Simulation summary

formula, symmetry, method, electron effective mass m* [mₑ]
In2Al4Te5Se, Cm, r2SCAN+D3(BJ), 0.29
Rb2CuAuCl2Br4, "I4/mmm, tetragonal", PBEsol, 0.23